{"compound": "Na2MgSi", "space_group": "P63/mmc", "method": "DFT (r2SCAN)", "formation energy [eV/atom]": -0.09}
{"compound": "rhombohedral Ni-Cu-Ga-Al compound Ni5CuGa2Al2", "space_group": "R-3m, No. 166", "system": "without spin polarization", "method": "DFT (r2SCAN)", "formation energy [eV/atom]": -0.44}
{"compound": "trigonal potassium barium lanthanum iodide (KBaLaI6)", "space_group": "P-31c, No. 163", "method": "DFT (r2SCAN)", "formation energy [eV/atom]": -1.82}
{"compound": "orthorhombic nickel chromium fluoride (NiCrF4)", "space_group": "Cmmm, No. 65", "method": "r2SCAN+U", "formation energy [eV/atom]": -2.46}
{"compound": "Ba4As2O", "space_group": "I4mm", "method": "r2SCAN+rVV10", "formation energy [eV/atom]": -1.81}
{"compound": "orthorhombic Sc-Hf-Os-Ir compound ScHfOs2Ir6", "space_group": "Amm2, No. 38", "system": "without spin polarization", "method": "DFT (r2SCAN)", "formation energy [eV/atom]": -0.38}
{"compound": "hexagonal Ca-La-Lu-Ir compound Ca3La3Lu3Ir", "space_group": "P6_3/mmc, No. 194", "method": "DFT (r2SCAN)", "formation energy [eV/atom]": -0.15}
{"compound": "rhombohedral silver iron chloride (Ag3FeCl6)", "space_group": "R3, No. 146", "method": "r2SCAN+rVV10", "formation energy [eV/atom]": -0.86}